Calculated properties

Y3Sn7 (Cmmm, #65)
functional: DFT-LDA
D(E) averaged from about 0.2 eV below to about 0.2 eV above E_F: 0.399 states/eV per atom

La4SbTe7 (P-4m2, #115), Se_Te center (site 2 of 5), 1-in-14 replacement
functional: DFT (PBEsol)
remark: doubtful
D(E) averaged from about 0.4 eV below to about 0.4 eV above E_F: 0.208 states/eV per atom

BaZnS2 (P42/m, #84)
functional: DFT (PBEsol)
frequency of the highest optical mode at Γ in the computed cell: 315.8 cm-1

(110)-oriented HfPd2Au surface (P4/mmm, #123), 4.8 Å slab
functional: r2SCAN+SOC
vacuum work function: 4.47 eV

(100)-oriented CaMnRhP2 surface (I-4m2, #119), 5.9 Å slab
functional: DFT (PBEsol)
remark: doubtful
average nearest-neighbour interatomic distance: 2.408 Å
film thickness measured between the outermost atomic centers: 4.107 Å
minimum interatomic distance: 2.236 Å

ThP2S6 (P42/m)
functional: DFT (PBEsol)
volume per atom: 26.2 A^3/atom

Nb3Si2 (P4/mbm, #127), As_Si center, 1-in-12 replacement
functional: r2SCAN+SOC
D(E) averaged from about 0.4 eV below to about 0.4 eV above E_F: 0.558 states/eV per atom

In5GaP6 (P1), S substituting for P (site 2 of 3), 1 in 18
functional: r2SCAN+SOC
remark: doubtful
substitution energy: 0.33 eV

La3RhIn3Si2 (P31m), neutral Si vacancy, 27-atom cell
functional: HSE06 hybrid DFT
D(E) averaged from about 0.4 eV below to about 0.4 eV above E_F: 0.378 states/eV per atom

Y5AgZn2 (Fmmm, #69), Cd_Zn center, 1-in-8 replacement
functional: DFT (PBEsol)
D(E) averaged from about 0.4 eV below to about 0.4 eV above E_F: 1.153 states/eV per atom

(100)-oriented Cr3Rh7 surface (C2/m, #12), 13.2 Å slab
functional: DFT (PBEsol)
remark: not the ground state
surface energy per unit area: 2.79 J m⁻²

V4Fe5Ga (P4/mmm, #123)
functional: r2SCAN meta-GGA
remark: doubtful
D(E) averaged from about 0.2 eV below to about 0.2 eV above E_F: 0.632 states/eV per atom
spin polarization around the Fermi energy: 54.82 %
largest on-site spin moment: 1.869 μB

Cd3SnSe4 (I-42m, #121), Tl_Sn center, 1-in-4 replacement
functional: vdW-DF
calculated largest eigenvalue gap in the neighborhood of the Fermi level: 0.922 eV
calculated electronic gap between occupied and empty levels: 0.000 eV

In3Al3P5Sb (Pm, #6)
functional: DFT (PBEsol)
calculated largest eigenvalue gap in the neighborhood of the Fermi level: 0.228 eV
calculated electronic gap between occupied and empty levels: 0.228 eV

MgZrNb2O8 (P2), Lu substituting for Zr, 1 in 4
functional: HSE06 hybrid DFT
calculated largest eigenvalue gap in the neighborhood of the Fermi level: 4.275 eV
calculated electronic gap between occupied and empty levels: 0.029 eV
total spin moment m_s of the cell: 1 μB
largest on-site spin moment: 0.253 μB

Li2TiN2 (P-3m1), neutral Ti vacancy, 45-atom cell
functional: optB88-vdW
remark: doubtful: the moment doesn't fit the electron count, so bands are partly filled on this k-mesh
calculated largest eigenvalue gap in the neighborhood of the Fermi level: 1.048 eV
calculated electronic gap between occupied and empty levels: 0.000 eV